{"formula": "HfO2 (hafnia)", "sg": "P42/nmc, no. 137", "case": "(100) face, 9.0-Å-thick slab", "xc": "PBE", "specific surface energy [J/m2]": 1.4}
{"formula": "AgAlCu(100) surface", "sg": "C2/m, no. 12", "case": "19.7-Å-thick slab", "xc": "PBEsol", "specific surface energy [J/m2]": 1.3}
{"formula": "body-centered cubic molybdenum(110) surface", "case": "13.4-Å-thick slab", "expt.": "Mo (Im-3m): mean surface energy = 1.96 J/m² (solid at melting point)", "xc": "MEAM (force field)", "specific surface energy [J/m2]": 2.8}
{"formula": "C2HfZr(100) surface", "sg": "P4/nmm, no. 129", "case": "6.6-Å-thick slab", "xc": "PBEsol", "specific surface energy [J/m2]": 3.6}